ScBa2SbO3 (No. 129), (001) surface plane
functional: r2SCAN+rVV10
surface energy: 0.7 J/m2

Zn2Bi6Te4Se2S5 (No. 164)
functional: r2SCAN+rVV10
bulk modulus: 35 GPa